First-principles data

[r2SCAN] BaAu2O2 (I41/amd), neutral Au vacancy, 30-atom cell: average outward displacement of the defect's nearest neighbors = 0.274 Å, displacement d_max of the most displaced host atom = 0.616 Å
[r2SCAN] Sc3Cu4Si4 (C2/m), neutral Si vacancy (3-fold site), 33-atom cell: average outward displacement of the defect's nearest neighbors = 0.068 Å, displacement d_max of the most displaced host atom = 0.165 Å